DFT results

Task: estimate the r2SCAN+rVV10 result for an antiparallel bilayer of GeI2 in AbC CbA stacking (sites lettered from the bottom, anions in capitals) (remark: not checked against measurements).
Answer: energy relative to AbC AcB stacking 72.32 meV per unit cell and interlayer spacing between the facing atomic planes 4.132 Å

Task: estimate the LDA result for an antiparallel bilayer of CdI2-type ZnBr2 on HfSe2 midway between AbC AcB and AbC BaC stacking (sites lettered from the bottom, anions in capitals, strained to a common lattice) (remark: not checked against measurements).
Answer: energy relative to AbC AcB stacking 18.49 meV per unit cell, interlayer spacing between the facing atomic planes 3.175 Å and electrostatic potential step (vacuum above minus below) 123.2 mV

Task: estimate the LDA result for ZrSSe (Se-Zr-S from the top) on SnSe2 halfway between AbC AcB and AbC BaC stacking (sites lettered from the bottom, anions in capitals, strained to a common lattice) (remark: not checked against measurements).
Answer: energy relative to AbC AcB stacking 2.96 meV per unit cell, interlayer spacing between the facing atomic planes 2.965 Å and electrostatic potential step (vacuum above minus below) -161.2 mV

Q: What does rev-vdW-DF2 give for ZrSSe (Se-Zr-S from the top) on ZrS2 halfway between AbC AcB and AbC BaC stacking (sites lettered from the bottom, anions in capitals, strained to a common lattice) (remark: not checked against measurements; sensitive to the choice of valence shells)?
A: The energy relative to AbC AcB stacking is 11.24 meV per unit cell and the interlayer spacing between the facing atomic planes is 3.070 Å.